At the r2SCANh level, CuAl31As31At in No. 160 shows a ρ of 3.88 g/cm³ and a decomposition energy ΔEd (compound minus competing phases) of 29 meV/atom.